Calculated properties

r2SCAN run on ordered Mg₁.₅Zn₂.₅Ag (P1̄, triclinic) finished: nearest-neighbour spacing d(Zn–Zn) = 2.51 angstrom, shortest Ag–Zn bond length = 2.67 angstrom, shortest Mg–Zn bond length = 2.76 angstrom
r2SCAN run on Ni1 O1 S1 Zn1 (P6₃mc, hexagonal) finished: formation enthalpy = -0.81 eV/atom
r2SCAN run on Nd1 Ru1 Si2 (P2₁/m, monoclinic) finished: density of states at the Fermi level = 0.39 per eV per atom
r2SCAN run on Mn4CoRu (Cmmm) finished: formation enthalpy = -0.10 eV/atom